{"formula": "TiTaNbCo9", "sg": "Amm2", "xc": "PET-OMat-S (machine-learned potential)", "softest optical mode frequency at q = 0 (negative if unstable) [cm⁻¹]": 99.14}
{"formula": "CaZnO2", "sg": "P-4m2", "xc": "SevenNet-l3i5 (machine-learned potential)", "V/N [Å3/atom]": 15.0}
{"formula": "Ge₂SSe₃", "sg": "C2", "case": "+1.6% uniaxial strain along [001], other dimensions held", "xc": "PBE", "theoretical lowest direct bandgap [eV]": 1.855}
{"formula": "TiCrCP", "sg": "Pm", "xc": "PW91", "average DOS within approximately ±0.4 eV of the Fermi level [states/eV per atom]": 0.754}